- bare tungsten(110) versus amorphous SiO2, OH coverage 4.1 nm⁻², initial uptake of MoOCl4 after the inhibitor (dimethylamino)trimethylsilane (100 Pa; a full layer wherever it stays), under 10 Pa of precursor: transition-state theory on r²SCAN+rVV10 (no better than guessing on published processes) (remark: this method missed its lab check on sticking probabilities; first steps on ideal surfaces, not a film's selectivity; one patch of a glass that a learned potential made; the slab has a lower form; this approach missed its lab check on selectivity; uptake on W(110) may be too high) log10 of the uptake rate ratio of W(110) to SiO2 at 250 °C 18.9